Simulation summary

| Crystal | Symmetry | System | Theory | Remark | E_f [eV] |
|---|---|---|---|---|---|
| YIrGe | Pnma | neutral Ge vacancy, 24-atom cell, from the pure elements | r²SCAN | - | 2.89 |
| ScZr4Ni5Sn5 | R3m | neutral Zr vacancy (site 4 of 4), 45-atom cell, from the pure elements | r²SCAN | - | 4.98 |
| Au-Ag-Bi compound Au₄Ag₃Bi | Pmma | neutral Ag vacancy (site 3 of 3), 32-atom cell, from the pure elements | HSE06 | doubtful: it includes the strain energy of another functional's geometry | 0.47 |
| Hf-V-W compound HfV₈W₃ | P3m1 | neutral Hf-on-vanadium antisite defect (site 1 of 4), 36-atom cell, from the pure elements | PET-OMat-S (machine-learned potential) | - | 1.31 |
| Cr-Fe-Co compound CrFeCo₂ | P4/mmm | neutral Co vacancy, 32-atom cell, from the pure elements | r²SCAN | doubtful: the run may have ended in a false, metastable or unconverged electronic or spin state | 6.10 |
| magnesium zinc tin oxide (Mg₃ZnSn₂O₈) | Imm2 | neutral O vacancy (next to 1 Mg, 2 Sn and 1 Zn), 28-atom cell, from the pure elements | SevenNet-0+D3(BJ) (machine-learned potential) | - | 5.17 |
| Ti-Nb compound Ti₄Nb₃ | P2₁/m | neutral Ti-on-Nb antisite defect (site 1 of 3), 28-atom cell, Nb-rich | PET-OMAD-S (machine-learned potential) | - | -0.02 |
| Ga₇AlN₆P₂ | Cm | neutral Al-on-Ga antisite defect (site 6 of 7), 32-atom cell, from the pure elements | PET-OMat-S (machine-learned potential) | - | -1.15 |
| barium titanium nitride (BaTiN₂) | P4/nmm | neutral Ti vacancy, 32-atom cell, from the pure elements | optB88-vdW | doubtful: it includes the strain energy of another functional's geometry | 9.93 |
| cesium chromium vanadium chloride (CsCrVCl₆) | P312 | neutral Cl vacancy, 27-atom cell, from the pure elements | r²SCAN+rVV10 | - | 3.13 |
| indium aluminum nitride (InAlN₂) | Pmn2₁ | neutral In vacancy (site 1 of 2), 32-atom cell, from the pure elements | r²SCAN+D4 | - | 6.09 |
| LaCoBC | P4/nmm | neutral B vacancy, 32-atom cell, from the pure elements | r²SCAN | - | -0.75 |
| PtNi6Ge | P-6m2 | neutral N interstitial, 24-atom cell, from the pure elements | optPBE-vdW | doubtful: it includes the strain energy of another functional's geometry | 0.71 |
| Co5Ni2Al5 | C2 | neutral Co-on-Ni antisite, 36-atom cell, from the pure elements | HSE06 | doubtful: it includes the strain energy of another functional's geometry | -0.11 |
| Mg-La-Pd compound MgLaPd | P6̄2m | neutral La-on-Mg antisite defect, 27-atom cell, from the pure elements | r²SCAN | - | 0.63 |
| Ag2RhCl6 | R-3 | neutral Ag vacancy, 36-atom cell, from the pure elements | r²SCAN+D3(BJ) | - | 1.34 |
| Mg₃Cd₃Se₄Te₂ | P3m1 | neutral Mg-on-Se antisite defect (site 2 of 4), 48-atom cell, from the pure elements | HSE06 | doubtful: it includes the strain energy of another functional's geometry | 5.66 |
| Ta2WVS8 | Imm2 | neutral Ta vacancy, 24-atom cell, from the pure elements | OFR2 | doubtful: it includes the strain energy of another functional's geometry | 5.44 |
| strontium gallate | Ama2 | neutral interstitial O, 42-atom cell, from the pure elements | LDA | doubtful: it includes the strain energy of another functional's geometry | 1.55 |
| Sb₆S₂Te₇ | P1̄ | neutral Sb vacancy (next to 2 S and 4 Te), 30-atom cell, from the pure elements | vdW-DF-cx | doubtful: it includes the strain energy of another functional's geometry | 1.46 |
| Al₂PAs | P4̄m2 | neutral As vacancy, 32-atom cell, from the pure elements | WC | doubtful: it includes the strain energy of another functional's geometry | 3.63 |
| In2GaAl3As6 | P31m | neutral In-on-Al antisite, 36-atom cell, from the pure elements | OFR2 | doubtful: it includes the strain energy of another functional's geometry | 0.41 |
| Ta₄B₃Sn | P6₃/mmc | neutral Sn-on-Ta antisite defect (6-fold site), 48-atom cell, from the pure elements | PET-OMat-S (machine-learned potential) | - | 6.10 |
| In₅AlN₂As₄ | P3m1 | neutral H at an interstitial site, 36-atom cell, from the pure elements | HSE06 | doubtful: it includes the strain energy of another functional's geometry | -0.72 |